We ran rev-vdW-DF2 on Ru(10-11) with adsorbed cyclo-C(CH3)N(CH3)SiN(CH3) (remark: this method missed its lab check) and found that its reaction energy of formation from gaseous CH4, NH3, SiH4 and H2 is 0.99 eV.
When O at an interstitial site in amorphous In-Ga-Zn oxide (In:Ga:Zn = 2:1:3 at. ratio) (at a site where it rests at charge 0 as a peroxide ion, with O bonded to In at 2.16 Å, In at 2.25 Å, In at 2.29 Å, and O bonded to Zn at 2.07 Å, Zn at 2.10 Å, Fermi level at the conduction band minimum, against ½O2) is calculated with HISS (remark: a learned potential made the glass; not checked against measurements, and a related check on crystals missed; a single hole may be bound too weakly; one site in one model; a lower form of another sort isn't counted), the formation energy of the defect in the -1 charge state is 0.20 eV.